crystal, space group, system, theory, remark, result
Ga5CoDy, P4/mmm, -, DFT-r2SCAN, -, ΔEf -0.5 eV/atom
WBe12, I4/mmm, (001) surface, DFT-r2SCAN, -, E_surf 2.7 J m⁻²
UO2Br2, Pmna, -, DFT-HSE06, -, computed band gap Eg 3.2 eV
CrBrClF, P-1, -, r2SCAN+rVV10, the magnetic order is undecided, total magnetic moment per atom 0.8 μB/atom
HgSrO2, R-3m, interstitial hydrogen atom, "r2SCAN+rVV10, against HSE06's band edges", -, depth of the hydrogen interstitial donor level below the conduction band edge 1.72 eV
CsCdPO4, P63, -, r2SCAN+rVV10, -, crystal density 4.53 g/cm³; formation energy ΔEcp relative to the most competing phases 26 meV per atom; atomization energy per atom 4.65 eV/atom
Nb4Ti2O2N5, P-3m1, -, DFT-r2SCAN, -, total magnetic moment per atom 0.0 μB/atom
"Ag with 0.08% Sn, 40 nm grains and Σ5(310) boundaries", -, -, DFT-PBE, -, ΔE (segregation) -0.257 eV
PbF4, I4/mmm, -, DFT-r2SCAN, -, total magnetic moment per atom 0.0 μB/atom
ZnTeO4(11-1), P2_1/c, -, "DD-RSH-CAM, with the vacuum from r2SCAN+rVV10", -, DD-RSH-CAM ionization potential 9.89 eV; EA (DD-RSH-CAM) 6.01 eV
TiF4, I4/mmm, -, DFT-r2SCAN, -, atomic volume 12 Å³ per atom
In4NiPa2Te2, I4/mmm, -, DFT-r2SCAN, -, atomic volume 26 Å³ per atom
PbAu4Th(100), F-43m, -, DFT-r2SCAN, -, E_vac − EF 4.3 eV
"GaSb (dopant: Be, doping density: 10^20.3/cm³, growth: 680 °C at anion share 0.8)", -, -, r2SCAN, -, decimal logarithm of the hole number density per cubic centimetre 20.30; acceptor ionization energy EA 0.00997 eV; log₁₀ solid solubility (cm⁻³) 20.57; thermodynamic supersaturation -0.195 eV
W Σ5(210) with two B, -, -, DFT-PBE, -, interfacial energy of the grain boundary -2.88 J m⁻²; Rice–Wang embrittling potency -0.437 eV per solute; segregation energy of the least strongly bound solute atom -3.28 eV; grain boundary expansion 0.647 Å
Ti4Ga2C3, R-3m, -, DFT-r2SCAN, -, total magnetic moment per atom 0.0 μB/atom